Computed values

1. Al₃Zr (I4/mmm), free-standing (001) slab, 1.08 nm thick,, D023 structure, 7 atomic layers, both faces Al-terminated and cut 2.14 Å above the next Al/Zr layer, 300 K, current along [010]: PBEsol + non-self-consistent spin-orbit coupling on rescaled r²SCAN geometries (remark: not checked against measurements) ballistic conductance per unit width 7.97 G₀/nm, area-normalized ballistic conductance 0.575 ×10¹⁵ S/m², specific ballistic conductance (G/A) divided by its bulk value 1.30, (σ/τ)/(σ/τ)_bulk at equal constant τ 1.15